formula & symmetry & system & theory & result \\
\hline
α-MoTe$_2$ & - & F interstitial defect (F$_{\mathrm{i}}$) & r2SCAN+rVV10 & minimum F–Te interatomic distance in charge state +1 1.97 Å \\
trigonal Te & P3$_1$21, No. 152 & F interstitial defect (F$_{\mathrm{i}}$) & DFT-HSE06 & minimum F–Te interatomic distance in charge state +1 2.15 Å; minimum F–Te interatomic distance in charge state -1 2.40 Å \\